Calculated properties

With HISS, we obtain for a Si dangling bond (backed by two O and one Si) with added CH3 near the interface of SiO2 on Si0.75Ge0.25(110) strained to Si (1.4 Å into the amorphous SiO2 from interface 1) (remark: one site in one model; shallow levels aren't counted; a lower structure may be missing) a charge state with the lowest formation energy at every Fermi level in the Si₀.₇₅Ge₀.₂₅ gap of 0.00 e. With PBEsol, we obtain for fluorine interstitial at an ⟨a⟩ edge dislocation with {10-10} glide plane in Zr (P6₃/mmc) (Burgers vector 1/3⟨11-20⟩, line along [0001], glide plane (1-100), one defect per 10.2 Å of line) a shortest bond length of F at the dislocation core of 2.33 Å, a q_Löwdin(F) at the dislocation core of -0.36 e, a distance from the dislocation core center to the most stable site of 4.0 Å and an excess Voronoi volume of its most stable site in the clean dislocation core of 3.5 %. Calculations on a surface O atom (bonded to 3 Al; 2.4 Å below the adsorbate-free surface's top heavy atom) beside intact adsorbed MgCp2 on amorphous Al2O3 with 7.2 F per nm² (coverage 0.90 per nm²) with r2SCAN ΔSCF on r2SCAN+rVV10 geometries (remark: its lab check passed, but had no case like this; one small patch, and a learned potential made the glass; the surface is metastable, as it has a lower form; partly dissociated, with a bond stretched by over 18%; a bond of the surface opens) yield an O 1s BE (vs. E_vac of the adsorbate-free surface, one-point calibration to experiment) of 537.72 eV, an O 1s BE shift from the substrate signal of 0.00 eV, an O 1s XPS shift due to initial-state effects, measured from the substrate's own peak of -0.19 eV and an O 1s final-state shift vs. the substrate line of 0.19 eV. Calculations on Se on As's site next to a vacancy of As in zinc-blende GaAs (F-43m) (net spin 0 μB at charge 0 and 1 μB at charge -1) with HISS (remark: one charge is never the lowest (negative U); the same atoms are lower as another defect; it has rearranged away from the named sites; one vibration describes it poorly; such barriers missed their lab check, and real ones can be far lower) yield a height of the crossing point above the initial-state minimum in the configuration coordinate diagram, electron capture at q = 0 of 0.06 eV and a Marcus-theory energy barrier to electron capture, initial charge 0 of 0.00 eV.